Calculated properties

tetragonal Zn3Al in I4/mmm, point defect In(Al), 1-in-8 replacement | MS0 | D(E) averaged from about 0.4 eV below to about 0.4 eV above E_F 0.310 states/eV per atom
BaMg2FeH8 in P-3m1, (10-10) surface, 7.8 Å film | HSE06 | VBM depth below vacuum 5.15 eV
Na4AgCl5 in C2/m | HSE06 | a-axis lattice constant 6.923 Å | lattice constant b 3.996 Å | lattice parameter c 16.37 Å
orthorhombic Nb3WMo2 in Cmmm | r2SCAN+SOC | D(E) averaged from about 0.2 eV below to about 0.2 eV above E_F 0.614 states/eV per atom
monoclinic Cu2ZnSiSSe3 in Cm | HSEsol | calculated electronic band gap 1.70 eV
tetragonal Sr2Pd3AgBi4 in P-4m2, neutral point defect O(i), 30 atoms per supercell, pure elements as reference | PBEsol | defect formation enthalpy ΔH_f -1.75 eV
tetragonal Sr2ZnO2I2 in I4/mmm, freestanding sheet, 1L nanosheet | HSE06+D3 | conduction band minimum below the vacuum level 3.01 eV
In3Al2P3Sb2 in Cm, (010) surface, 6.3 Å film | vdW-DF2 | VBM depth below vacuum 5.44 eV